{"compound": "Ta2O5 (tantalum(V) oxide)", "space_group": "No. 59", "system": "(0 1 0) facet, 6.5 Å film", "method": "LDA", "remark": "doubtful: it includes the strain energy of another functional's geometry", "γ_surf [J/m2]": 1.05}
{"compound": "(0 0 1) Ta2NbGe4Si2 surface", "space_group": "No. 21", "system": "13.4 Å film", "method": "PET-OMat-S (machine-learned potential)", "γ_surf [J/m2]": 1.40}